DFT results

| compound | symmetry | method | Co-site μ_spin magnitude (incl. SOC) [μ_B] |
|---|---|---|---|
| Ta2CoB2 | Immm | r2SCAN | 0.61 |